Simulation summary

formula, symmetry, functional, calculated VBM–CBM gap [eV]
PbTiO2S, No. 25, DFT-HSE06, 1.20